Calculations on intact adsorbed HfCp2Cl2 on amorphous Al₂O₃ with 7.2 OH groups/nm² (adsorbate coverage of 0.90 per nm²) with r2SCAN on r2SCAN+rVV10 geometries (remark: one small patch, and a learned potential made the glass; the surface is metastable, as it has a lower form) yield an adsorbate-induced vacuum level shift relative to the adsorbate-free surface of -0.18 eV.
With r2SCAN on r2SCAN+rVV10 geometries, we obtain for intact adsorbed AlCl3 on hydroxylated monoclinic HfO₂(1̄11) surface (2.3 terminal OH/nm², 2.3 bridging OH/nm²) (adsorbate coverage of 0.76 per nm²) an adsorbate-induced vacuum level shift relative to the adsorbate-free surface of 0.93 eV.